1. monoclinic HfO2 in No. 14, defect pair of a silicon dopant on a hafnium site and a titanium dopant on a hafnium site: r²SCAN pairing energy ((Si_{Hf}-Ti_{Hf})^{1+} from Si_{Hf}^{1+} + Ti_{Hf}^{0}, isolated defects minus complex) 0.36 eV, pairing energy ((Si_{Hf}-Ti_{Hf})^{0} from Si_{Hf}^{0} + Ti_{Hf}^{0}, isolated defects minus complex) 0.27 eV, pairing energy ((Si_{Hf}-Ti_{Hf})^{1-} from Si_{Hf}^{0} + Ti_{Hf}^{1-}, isolated defects minus complex) 0.31 eV, pairing energy ((Si_{Hf}-Ti_{Hf})^{2-} from Si_{Hf}^{1-} + Ti_{Hf}^{1-}, isolated defects minus complex) 0.17 eV
2. monoclinic ZrO2 in P21/c, Hf on Zr's site next to interstitial H: HSE06 pairing energy (Fermi level at the host's own trapped hole's level, isolated defects minus complex) 0.01 eV, pairing energy (EF at midgap, isolated defects minus complex) 0.01 eV, pairing energy (EF at the CBM, isolated defects minus complex) 0.01 eV, pairing energy (neutral pair from neutral constituents, isolated defects minus complex) -0.06 eV
3. hexagonal GaN, defect pair of a fluorine interstitial and a fluorine interstitial: HSE06 (remark: the host may rearrange around F_i–F_i(+1); F_i can rearrange into a lower defect) pairing energy ((F_{i}-F_{i})^{1+} from F_{i}^{0} + F_{i}^{1+}, isolated defects minus complex) 3.49 eV
4. hafnium zirconium oxide (HfZrO4) in No. 7, defect pair of the oxygen self-interstitial and the oxygen self-interstitial, ordered alloy structure: PBE0 (remark: the host may rearrange around O_i–O_i(+4); O_i–O_i(+4) may not be converged; the host may rearrange around O_i(+2)) pairing energy ((O_{i}-O_{i})^{4+} from O_{i}^{2+} + O_{i}^{2+}, isolated defects minus complex) 0.20 eV